First-principles data

crystal, space group, case, functional, result
trigonal HgCdMgSe3, P3m1, -, GGA-PBEsol, frequency of the lowest Γ-point optical mode (negative values denote imaginary frequencies) 23.46 cm^-1
triclinic B4N2AsP, P1, -, r2SCAN+rVV10, density of states within about 0.2 eV of the Fermi energy 0.120 states/eV per atom
In3Ga4P7, R3m, "-4.5% biaxial strain in the (0001) plane, other dimensions held", GGA-PBEsol, average nearest-neighbor distance 2.342 Å; minimum first-shell distance around P 2.296 Å; distance from phosphorus to the furthest atom in its first coordination sphere 2.483 Å
orthorhombic PtCuSr, Imma, -, GGA-PBE, cell volume per atom 19.7 Å³/atom